Calculated properties

[PET-OMat-S (machine-learned potential)] L12 MnPt₃ (Pm3̄m, No. 221), (110) biaxial strain, ε = +0.8%: energy relative to the unstrained structure = 1.855 meV per atom, average in-plane normal stress (+ tensile, − compressive) = 2.487 GPa
[SevenNet-l3i5 (machine-learned potential)] Si₄GeSn₃ (Cm, No. 8), -2% uniaxial deformation along [100]: energy relative to the unstrained structure = 2.361 meV per atom, uniaxial stress (tension positive) = -1.446 GPa
[SG4] Rb₂SeBr₄ (I4/mmm, No. 139), +2% (110) biaxial strain, out-of-plane dimension fixed: energy relative to the unstrained structure = 1.507 meV per atom, average in-plane normal stress (+ tensile, − compressive) = 0.344 GPa
[N12] NbAs₂ (C2/m, No. 12), (100) biaxial strain, ε = -3%: energy relative to the unstrained structure = 31.10 meV per atom, average in-plane normal stress (+ tensile, − compressive) = -9.741 GPa
[MACE-MPA-0 (machine-learned potential)] La₂PdZnAs₂O₂ (P4̄m2, No. 115), -0.8% uniaxial deformation along [100]: energy relative to the unstrained structure = 0.378 meV per atom, uniaxial stress (tension positive) = -0.809 GPa
[r2SCAN] Rb2SeCl4IBr (I4mm), +0.75% shear strain between [100] and [001]: energy relative to the unstrained structure = 0.045 meV per atom, shear component of the stress tensor = 0.065 GPa
[rev-vdW-DF2] As₂SSe₂ (R3̄m, No. 166), (0001) biaxial strain, ε = -0.75%: energy relative to the unstrained structure = 1.037 meV per atom, average in-plane normal stress (+ tensile, − compressive) = -0.959 GPa
[EAM (force field)] Mg₃Pd₆Ag₂Au (C2/m, No. 12), (001) biaxial strain, ε = -0.8% (remark: doubtful: it relaxed to a cell whose proportions differ from the given one's by over 8%): energy relative to the unstrained structure = 1.301 meV per atom, average in-plane normal stress (+ tensile, − compressive) = -1.595 GPa
[PBEsol] TiNiGe (Pnma, No. 62), [010] axis strained by +2%, remaining dimensions unchanged: energy relative to the unstrained structure = 4.370 meV per atom, uniaxial stress (tension positive) = 5.098 GPa
[r2SCAN+D4] Hg3ZnSeTe3 (Pmm2), +2.4% biaxial strain in the (001) plane: energy relative to the unstrained structure = 4.439 meV per atom, average in-plane normal stress (+ tensile, − compressive) = 0.907 GPa
[PBEsol] In2Al3PAs4 (I-4m2), +1.2% shear strain between [001] and [100]: energy relative to the unstrained structure = 0.483 meV per atom, shear component of the stress tensor = 0.532 GPa
[PBEsol] Ag₂GaBSSe₃ (P1, No. 1), (001) biaxial strain, ε = +1%: energy relative to the unstrained structure = 0.871 meV per atom, average in-plane normal stress (+ tensile, − compressive) = 0.678 GPa
[PET-MAD-S 1.6+D3(BJ) (machine-learned potential)] β-TeO₃, -3% (0001) biaxial strain, out-of-plane dimension fixed: energy relative to the unstrained structure = 16.56 meV per atom, average in-plane normal stress (+ tensile, − compressive) = -8.512 GPa
[r2SCAN+D3(BJ)] PoTeSe₄ (P2/m, No. 10), +1.8% [100]/[010] shear strain: energy relative to the unstrained structure = 0.821 meV per atom, shear component of the stress tensor = 0.522 GPa
[SevenNet-0 (machine-learned potential)] LaCu2InO4 (P-3m1), -1.5% biaxial strain in the (0001) plane: energy relative to the unstrained structure = 3.227 meV per atom, average in-plane normal stress (+ tensile, − compressive) = -2.125 GPa
[rVV10] Bi₂STeCl₂ (P3m1, No. 156), [0001] axis strained by +2%, remaining dimensions unchanged: energy relative to the unstrained structure = 1.013 meV per atom, uniaxial stress (tension positive) = 0.502 GPa